* α-cristobalite SiO2(101) with OSiMe3 and OH coverages of 2.4 and 2.4 nm⁻², surface Si atom (bonded to O and 2 C, and to N of the adsorbate; 1.2 Å below the adsorbate-free surface's top heavy atom) beside reacted Sn(NMe2)4 (split into C4H12N2Sn (with no bond to the surface), C2H6N (on Si) and C3H9N (with CH3 from the slab, with no bond to the surface)), adsorbate coverage of 0.61 per nm²: r²SCAN on r²SCAN+rVV10 geometries (remark: one of several forms of this termination; other products may be lower) initial-state Bader charge of Si (no core hole) 2.97 e, Bader charge of Si with the core hole (hole charge included) 2.51 e
* bare (0001) β-Si3N4, Si atom (bonded to 3 C and N) of intact adsorbed SiMe3(NMe2), adsorbate coverage of 0.67 per nm²: r²SCAN on r²SCAN+rVV10 geometries (remark: the surface is metastable, as it has a lower form; at best metastable, as a reacted form is lower) initial-state Bader charge of Si (no core hole) 2.80 e, Bader charge of Si with the core hole (hole charge included) 1.89 e, screening electrons gained by the adsorbate with the core hole (Bader count, which overstates charge transfer) 0.13
* clean (100) surface of silicon with p(2×2) ordering of buckled dimers, surface Si atom (bonded to 3 Si, and to In of the adsorbate; 0.3 Å below the adsorbate-free surface's top heavy atom; one of 2 alike) beside reacted InMe3 (split into CH3In (on Si) and 2 × CH3 (on Si)), adsorbate coverage of 0.85 per nm²: r²SCAN on r²SCAN+rVV10 geometries (remark: other products may be lower) initial-state Bader charge of Si (no core hole) -0.19 e, Bader charge of Si with the core hole (hole charge included) -1.27 e
* Mo(110), with half a layer of O in threefold hollows (2×1), Si atom (bonded to O and 3 C) of intact adsorbed SiMe3(OMe), coverage 0.89 per nm²: r²SCAN on r²SCAN+rVV10 geometries (remark: at best metastable, as a reacted form is lower; the hole is probably overscreened in this small cell) Bader charge of Si with the core hole (hole charge included) 2.14 e, screening electrons gained by the adsorbate with the core hole (Bader count, which overstates charge transfer) 0.30
* clean (010) face of orthorhombic NiSi (Pnma, shortest axis b), Si atom (in SiH; bonded to H, and to 4 Ni and Si of the surface) of reacted SiH2 (split into SiH (on Ni and Si) and H (on Ni)), adsorbate coverage of 0.89 per nm²: r²SCAN on r²SCAN+rVV10 geometries (remark: the thin slab distorts; the surface is metastable, as it has a lower form; other products may be lower) initial-state Bader charge of Si (no core hole) 1.07 e, Bader charge of Si with the core hole (hole charge included) 0.12 e, screening electrons gained by the adsorbate with the core hole (Bader count, which overstates charge transfer) 1.61
* bare alpha-Al2O3 (0001), Si atom (bonded to O and 3 C) of intact adsorbed SiMe3(OMe), adsorbate coverage of 0.73 per nm²: r²SCAN on r²SCAN+rVV10 geometries (remark: at best metastable, as a reacted form is lower) initial-state Bader charge of Si (no core hole) 2.88 e, Bader charge of Si with the core hole (hole charge included) 2.10 e, screening electrons gained by the adsorbate with the core hole (Bader count, which overstates charge transfer) 0.08
* 4H-SiC (space group P63mc), H_i-Vac_C complex, 4H polytype, charge +1, on the C site with 4 Si at 1.89 Å, atom: Si with 1 H at 1.73 Å and 3 C at 1.84 to 1.88 Å, 1.7 Å from the defect: r²SCAN ground-state partial charge on silicon from Bader analysis 2.56 e, Si Bader charge variation ΔQ with respect to the perfect lattice -0.17 e
* clean CoSi2(111) surface with Si–Co–Si trilayer termination, surface Si atom (bonded to 3 Co and Si, and to S of the adsorbate; 0.1 Å above the adsorbate-free surface's top heavy atom; one of 2 alike) beside reacted COS (split into CO (on Co) and S (on Co and Si)), adsorbate coverage of 0.91 per nm²: r²SCAN on r²SCAN+rVV10 geometries (remark: other products may be lower) initial-state Bader charge of Si (no core hole) 0.75 e, Bader charge of Si with the core hole (hole charge included) -0.09 e, initial-state ΔBE(Si 2p3/2) range across like atoms (max − min) 0.24 eV